When LaCo$_3$Ga$_2$ intermetallic (P6/mmm) is calculated with r2SCAN, the density of electronic states at ε$_F$ is 0.52 per eV per atom. When titanium molybdenum gallium carbide (Ti$_3$MoGa$_2$C$_2$) (P3m1) is calculated with r2SCAN, the per-atom electron population of the occupied Ti(3d) states is 2.8, the DOS-weighted average of E − E$_F$ over occupied Ti 3d states is -2.49 eV, the per-atom electron population of the occupied Mo(4d) states is 5.1, the DOS-weighted average of E − E$_F$ over occupied Mo 4d states is -3.28 eV, the per-atom electron population of the occupied Ga(4s) states is 1.2 and the DOS-weighted average of E − E$_F$ over occupied Ga 4s states is -6.18 eV.